Computed values

entrance-channel complex of the gas-phase CuI + TiCl$_4$ → CuCl + TiCl$_3$I exchange reaction, singlet by ωB97X-D3(BJ) => Cu–I distance (bond broken in the reaction) 2.37 Å, Mayer bond order of the Cu–I bond broken in the reaction 1.06, Ti–Cl distance (bond broken in the reaction) 2.26 Å, Mayer bond order of the Ti–Cl bond broken in the reaction 0.82, r_Cu–Cl (bond formed during the reaction) 2.20 Å, Cu-Cl MBO (bond formed on reaction) 0.52